First-principles data

With r2SCAN, we obtain for NiSi$_2$(111)/α-quartz SiO$_2$(0001) coincidence interface with Si and O terminations respectively, Cl on a Si site (most stable site, one solute atom per 0.88 nm², matched at 7:4 surface cells, rotated by 19.1°, SiO2 strained by 2.4% and 2.4%) (remark: an idealized interface, with no sites tried inside the SiO2; the partner has distorted) a shortest Cl–Si interatomic distance involving the solute of 2.21 Å, a shortest Cl–Ni interatomic distance involving the solute of 2.40 Å, a shortest Cl–O interatomic distance involving the solute of 2.83 Å, a Bader charge of the Cl solute of -0.73 e and a Voronoi atomic volume of segregated Cl of 25.2 Å³.